First-principles data

At the PBEsol level, HfWTi2Si4 (Pm) (+0.8% uniaxial strain along [100]) shows an electronic density of states near the Fermi level (within about 0.2 eV) of 0.550 states/eV per atom, a strain energy E_s of 0.655 meV atom⁻¹ and a σ (uniaxial, tension positive) of 2.099 GPa.
According to GFN1-xTB (tight binding), a two-dimensional structure of MoS4Ti has an electronic density of states near the Fermi level (within about 0.2 eV) of 0.616 states/eV per atom.
According to PBE, HfN4Ti3 (C2/m) (+1.5% (001) biaxial strain) has an electronic density of states near the Fermi level (within about 0.2 eV) of 0.453 states/eV per atom, a strain energy E_s of 7.474 meV atom⁻¹ and a mean in-plane normal stress in the tension-positive convention of 7.727 GPa.
According to LDA, Ga-I (-1.2% (001) biaxial strain) has an electronic density of states near the Fermi level (within about 0.2 eV) of 0.207 states/eV per atom.
According to r2SCAN, Co5Ge2Si3 (P4/mmm) (at a pressure of 4 GPa) has an electronic density of states near the Fermi level (within about 0.2 eV) of 0.306 states/eV per atom, a spin polarization around the Fermi energy of -14.16 % and a highest spin magnetic moment among all atomic sites of 0.911 μ_B.
At the PBEsol level, D023 HfAl3 (I4/mmm) (+2% uniaxial strain along [001], other dimensions held) shows an electronic density of states near the Fermi level (within about 0.2 eV) of 0.270 states/eV per atom, a strain energy E_s of 4.165 meV atom⁻¹ and a σ (uniaxial, tension positive) of 4.104 GPa.
According to rSCAN, Ag2AlCu2 (R3m) (+3.6% strain applied along the [0001] axis) (remark: doubtful: the k-mesh, or the interpolation on it, may be too coarse) has an electronic density of states near the Fermi level (within about 0.2 eV) of 0.276 states/eV per atom.
At the PBEsol level, Ni2Ge (P63/mmc) (remark: doubtful: the k-mesh, or the interpolation on it, may be too coarse) shows an electronic density of states near the Fermi level (within about 0.2 eV) of 0.602 states/eV per atom.
At the PBE level, MgCu2-type HfMo2 shows an electronic density of states near the Fermi level (within about 0.2 eV) of 0.534 states/eV per atom.
According to r2SCAN+rVV10, Ca2Pb3Sn3 (P-4m2) (remark: doubtful) has an electronic density of states near the Fermi level (within about 0.2 eV) of 0.390 states/eV per atom.
At the rev-vdW-DF2 level, Al2In2N3Sb (P3m1) (-3% (0001) biaxial strain) shows an electronic density of states near the Fermi level (within about 0.2 eV) of 0.134 states/eV per atom, a strain energy E_s of 26.73 meV atom⁻¹ and a mean in-plane normal stress in the tension-positive convention of -8.960 GPa.
According to r2SCAN, Co5FeMnPt (Pmmm) has an electronic density of states near the Fermi level (within about 0.2 eV) of 0.585 states/eV per atom, a spin polarization around the Fermi energy of -52.56 % and a highest spin magnetic moment among all atomic sites of 3.434 μ_B.
According to LAK, Al2RhRu (P4/mmm) has an electronic density of states near the Fermi level (within about 0.2 eV) of 0.308 states/eV per atom and an average band velocity magnitude at E_F of 7.372 10⁵ m/s.
At the PBE level, Ge2PbSn (Pmn21) shows an electronic density of states near the Fermi level (within about 0.2 eV) of 0.129 states/eV per atom.
At the r2SCAN level, CsCl-type CuZr (+3% (111) biaxial strain) shows an electronic density of states near the Fermi level (within about 0.2 eV) of 1.449 states/eV per atom, an average band velocity magnitude at E_F of 2.756 10⁵ m/s, a strain energy E_s of 16.21 meV atom⁻¹ and a mean in-plane normal stress in the tension-positive convention of 4.842 GPa.
According to PBE, Cu3Ni (R-3m) (+2% (0001) biaxial strain) has an electronic density of states near the Fermi level (within about 0.2 eV) of 0.529 states/eV per atom and an average band velocity magnitude at E_F of 5.290 10⁵ m/s.
At the PW91+SOC level, PbSiSn2 (P3m1) (at the lattice parameters of Sn2GeSi) shows an electronic density of states near the Fermi level (within about 0.2 eV) of 0.227 states/eV per atom and an average band velocity magnitude at E_F of 4.161 10⁵ m/s.
At the LDA level, FeNi3 (R-3m) shows an electronic density of states near the Fermi level (within about 0.2 eV) of 1.367 states/eV per atom, an average band velocity magnitude at E_F of 2.523 10⁵ m/s, a spin polarization around the Fermi energy of -48.59 % and a highest spin magnetic moment among all atomic sites of 2.173 μ_B. When FeNi3 (Pm-3m) is measured, the ordered moment is 3 μB (for Fe, ordered alloy, approximate value, neutron scattering).
According to PBE, Si2TiZr (Pmmm) (at a pressure of 6 GPa) has an electronic density of states near the Fermi level (within about 0.2 eV) of 0.512 states/eV per atom and an average band velocity magnitude at E_F of 4.892 10⁵ m/s.
According to PBEsol, Cd2Pt (Fm-3m) (at the lattice parameters of PtGa2) has an electronic density of states near the Fermi level (within about 0.2 eV) of 0.330 states/eV per atom, an average band velocity magnitude at E_F of 10.42 10⁵ m/s, a C11 of 272.5 GPa, a C12 of 243.8 GPa and a C44 of -1.97 GPa.
At the LDA (VWN) level, a sheet of CuGaAsCl (on the lattice of CuScAsCl) shows an electronic density of states near the Fermi level (within about 0.2 eV) of 0.679 states/eV per atom.
At the PBEsol level, a two-dimensional structure of CrNbTe4 (isotropic in-plane strain of +4%) shows an electronic density of states near the Fermi level (within about 0.2 eV) of 0.476 states/eV per atom, a spin polarization around the Fermi energy of 1.26 % and a highest spin magnetic moment among all atomic sites of 2.636 μ_B.
At the PBEsol level, a two-dimensional structure of HfNbS4 (isotropic in-plane strain of -1%) shows an electronic density of states near the Fermi level (within about 0.2 eV) of 0.350 states/eV per atom, a strain energy E_s of 2.608 meV atom⁻¹ and an average in-plane stress σ_2D (+ tensile, − compressive) of -1.136 N/m.
According to r2SCAN, a two-dimensional structure of HfSe4Sn has an electronic density of states near the Fermi level (within about 0.2 eV) of 0.138 states/eV per atom.
According to PBEsol, 1T-CrTe2 has an electronic density of states near the Fermi level (within about 0.2 eV) of 0.504 states/eV per atom, an average band velocity magnitude at E_F of 5.221 10⁵ m/s, a spin polarization around the Fermi energy of 48.47 % and a highest spin magnetic moment among all atomic sites of 2.532 μ_B.
At the TPSS level, MgPtAgGa (F-43m) (at 2 GPa) shows an electronic density of states near the Fermi level (within about 0.2 eV) of 0.312 states/eV per atom and an average band velocity magnitude at E_F of 10.44 10⁵ m/s.
According to rSCAN, PtCo3Ge2Si2 (Pm) (at 12 GPa) (remark: doubtful: the average over energy may be far from the value at the Fermi level itself, and can even change the other way) has an electronic density of states near the Fermi level (within about 0.2 eV) of 0.308 states/eV per atom.
At the LDA level, VReSe4 (P-6m2) shows an electronic density of states near the Fermi level (within about 0.2 eV) of 0.891 states/eV per atom and a highest spin magnetic moment among all atomic sites of 0.000 μ_B.
According to r2SCAN+rVV10, a two-dimensional structure of HfS4V has an electronic density of states near the Fermi level (within about 0.2 eV) of 0.286 states/eV per atom, a spin polarization around the Fermi energy of 91.96 % and a highest spin magnetic moment among all atomic sites of 1.247 μ_B.
According to r2SCAN, IrNi3Ge2Si2 (Pm) has an electronic density of states near the Fermi level (within about 0.2 eV) of 0.263 states/eV per atom.
According to PBE, FeMnNiPt (Pmmm) (+1% (001) biaxial strain) has an electronic density of states near the Fermi level (within about 0.2 eV) of 1.083 states/eV per atom, an average band velocity magnitude at E_F of 2.928 10⁵ m/s, a spin polarization around the Fermi energy of -43.44 %, a highest spin magnetic moment among all atomic sites of 3.359 μ_B, a strain energy E_s of 1.526 meV atom⁻¹ and a mean in-plane normal stress in the tension-positive convention of 1.905 GPa.
At the PBEsol level, N4NbTi3 (P4/mmm) (+2.4% strain applied along the [110] axis) shows an electronic density of states near the Fermi level (within about 0.2 eV) of 0.438 states/eV per atom.